First-principles data

At the TASK on r2SCAN geometries level, Hf_Mg-doped MgZnO₂ (Pmc2_1, 3.12% of Mg sites, 6.6×10^20 cm^-3) (ordered alloy, neutral dopants in a periodic supercell, undoped r2SCAN lattice parameters, without SOC) (remark: the same calculation in HSE06 missed its lab check) shows an optical effective mass of electrons m*_opt of 0.509 mₑ and a plasma energy E_p without background dielectric screening of 1.89 eV.